single ruthenium adatom on the (111) surface of rhodium with quarter-monolayer iodine coverage; GGA-PBEsol (remark: functionals disagree on its spin; the added element's arrangement is assumed); distance to the closest Rh atom at the transition state for the easiest surface hop 2.36 Å; elevation above the unadsorbed surface's outermost atom at the activated state of the easiest hop -0.07 Å; Bader charge at the transition state for the most favourable hop 0.14 e; absolute Hirshfeld spin moment of the adatom at the saddle point of the easiest hop 0.31 Bohr magnetons
isolated Cu adatom on 2 ML of pseudomorphic Rh on Ru(0001); GGA-PBEsol (remark: the added element's arrangement is assumed); nearest-neighbour distance to Rh at the preferred adsorption site 2.46 Å; adsorption height at the most stable site, measured from the clean surface's topmost atom 1.87 Å; atoms-in-molecules (AIM) charge at the lowest-energy site 0.19 e; size of the adatom's Hirshfeld spin moment at its lowest-energy binding site 0.00 Bohr magnetons; hcp-site energy referenced to the fcc site 0.006 eV